{"formula": "Ba2 Cr1 O6 Sb1", "sg": "Fm-3m", "case": "+1.5% biaxial strain in the (111) plane", "xc": "PBEsol+U", "volume [Å³/atom]": 13}